Formula	Symmetry	Method	Modulus of elasticity in shear [GPa]	Tensile modulus [GPa]	lab value
Ir3Zr5	P6_3/mcm, hexagonal	r²SCAN	51	138	-
AsSe2	C2, monoclinic	r2SCAN+D4	9	22	-
C4TiV3	Pm-3m, cubic	r²SCAN	221	535	-
half-Heusler PtSbSc	-	r²SCAN	60	156	-
CaLa5S8	I-4, tetragonal	r²SCAN	34	87	-
GaNSc3	Pm-3m, cubic	r²SCAN	95	225	-
CuPt-ordered Ga2AsP	R3m	r2SCAN+rVV10	53	130	-
NaNi4Zn8	I4/mmm, tetragonal	r²SCAN	50	130	-
rock-salt NZr	-	r²SCAN	158	396	shear modulus = 153 GPa (rock salt, average shear modulus), Young's modulus = 510 GPa (fcc)
Ge3La2Ni4Zn	P-4m2, tetragonal	r²SCAN	38	103	-
BiLa3O6	P2_1/m, monoclinic	r²SCAN	35	94	-
HgNb6Te8	P-3, trigonal	r²SCAN	43	105	-
YCuAl	P-62m	r²SCAN	45	116	-
C11b Al2Fe	-	r²SCAN	120	274	-
BaCdFP	P4/nmm, tetragonal	r2SCAN+rVV10	31	79	-
AlAsSZn	R3m, rhombohedral	r²SCAN	40	102	-